First-principles data

Compound; System; Functional; Remark; Initial-state Si 2p binding energy shift due to the defect, for a single atom 3.5 Å from the defect centre [eV]; Defect-induced initial-state O 1s binding-energy shift for one atom 3.6 Å from the defect center (lower-valued of 2 site types at that distance) [eV]; Initial-state O 1s core-level shift (CLS) in binding energy due to the defect for a single atom at 3.6 Å from its centre (higher in value of 2 inequivalent sites there) [eV]; Defect-induced initial-state O 1s binding-energy shift averaged over 2 atoms 3.7 Å from the defect center [eV]; Initial-state Si 2p binding energy shift due to the defect, for a single atom 3.8 Å from the defect centre [eV]; Initial-state O 1s binding energy shift due to the defect, for a single atom 3.8 Å from the defect centre [eV]
Si(001) with an overlayer of SiO₂; "Si dangling bond (backed by three O) with Sb in place of the Si (charge 0; 3.0 Å into the amorphous SiO2 from the interface; nearest its centre are Sb at 0.0 Å, O at 1.9 Å and O at 1.9 Å) in a stack"; PBEsol on HSE06 geometries; "atoms' shifts narrowly missed their lab check; one small model of the interface"; -0.22; -0.05; 0.07; 0.07; 0.02; -0.12